Computed values

monoclinic Sr4Cu2O7(100) slab (space group P21/c, no. 14), on: anion; DFT-r2SCAN; CH3 adsorption energy at an anion site -0.02 eV